formula & case & theory & remark & ¹⁷O hyperfine coupling (A$_{xx}$ + A$_{yy}$ + A$_{zz}$)/3 [MHz] & A$_{dip}$(¹⁷O) (A∥ = A$_{iso}$ + 2A_dip) [MHz] & ¹⁷O NQCC [MHz] & atomic spin population (Voronoi partitioning) [electrons] \\
\hline
α-quartz SiO$_2$ & P$_{Si}$–Mg$_{Si}$, charge 0, spin 1/2, about C1 symmetry, nucleus: O with 2 Si at 1.60 to 1.62 Å, 2.57 Å from the atom with the most spin & DD-PBE0 on HSE06 geometries & HSE06, which gave the structure, may spread the hole too far & -4.34 & -8.77 & -5.42 & 0.043 \\